First-principles data

* aqueous deprotonation reaction [Sn(OH)3(H2O)3]⁺ → [Sn(OH)4(H2O)2] + H⁺: ωB97M-V/SMD//B3LYP-D4 with 12 explicit outer waters plus a DLPNO-CCSD(T) correction found without them (remark: the same calculation in ωB97M-V/SMD missed its lab check; the method's mean absolute error on like measurements is 1.9 log units; a structure keeps a stray imaginary mode) pKa at 25 °C 4.1
* STHs (O-O peroxide defect, q = +2) in a-In-Ga-O (In/Ga = 3/1), on atoms within a few Å of an O site at the top of the valence band, originally bonded to In at 2.03 Å, In at 2.05 Å, In at 2.21 Å: r2SCAN (remark: a learned potential made the glass; not checked against measurements, and a related check on crystals missed; a single hole may be bound too weakly; one site in one model; a lower form of another sort isn't counted) effective correlation energy U -0.43 eV
* MoSi2 (I4/mmm), free-standing 0.68 nm thick (110) film, 3 atomic layers, with 5.6 O atoms/nm² adsorbed in an ordered layer on the top face: r2SCAN height of O above the film's highest atom 1.17 Å, shortest distance from adsorbed O to Si 1.81 Å, shortest distance from adsorbed O to Mo 2.25 Å
* [Ge(C3H2O4)(OH)4]2- in aqueous media, trigonal bipyramidal, singlet, ligand bound by 1 carboxyl O; ligand, in any protonation state: malonate: ωB97M-V/SMD//B3LYP-D4 with no outer waters intrinsic atomic orbital charge on Ge 1.71 e, intrinsic atomic orbital charge on the malonate ligand -1.60 e, mean intrinsic atomic orbital charge per hydroxide ligand -0.53 e, intrinsic atomic orbital charge on the most positive H 0.402 e
* amorphous oxide with a metal composition of In:Ga:Zn = 1:3:2, H atom (neighbours Zn at 1.64 Å (which has 3 O), Ga at 1.80 Å (4 O); nearest O at 2.51 and 2.56 Å) at an O vacancy holding one H (charge 0; as H on metal; the missing O was bonded to 1 In, 1 Ga and 2 Zn; nearest metals Ga at 1.6 Å, Zn at 1.9 Å, In at 2.6 Å, Zn at 2.6 Å and Zn at 3.6 Å): r2SCAN (remark: a learned potential made the glass; it may ionize in a larger cell; this form is never the stable one in HSE06) net s spin on the atom (in its PAW sphere) 0.002 electrons
* rutile TiO2 with 2 Ga_Ti and 1 V_O per 24-f.u. cell, lowest arrangement found, stress-free, space group Amm2: PBEsol (remark: not checked against measurements; its symmetry isn't settled) lowest zone-center optical phonon (71-atom cell, no LO-TO splitting) 7 cm-1, highest zone-center optical phonon (71-atom cell, no LO-TO splitting) 862 cm-1
* the reaction CoH(PF3)* → CoH* + PF3* on Si-terminated CoSi2(111): harmonic transition-state theory on r2SCAN+rVV10//rev-vdW-DF2 (remark: the same calculation in rev-vdW-DF2 missed its lab check on barriers; the barrier may be too low, as DFT didn't follow the whole path) log10 of the forward rate constant in s⁻¹ (200 °C) -4.8, log10 of the forward rate constant in s⁻¹ (300 °C) -1.5, log10 of the forward rate constant in s⁻¹ (400 °C) 0.8, log10 of the backward rate constant in s⁻¹ (300 °C, per site at unit coverages) 1.7
* wurtzite-type Zn0.67Mg0.33O containing La at 12.5% of cation sites and charge-balancing cation vacancies at 6.25% of cation sites, stress-free, one quasi-random Zn23Mg16La6O48 cell: r2SCAN+rVV10 mean Born effective charge of O (perpendicular to c) -2.09 e, mean Born effective charge of O (along c) -2.14 e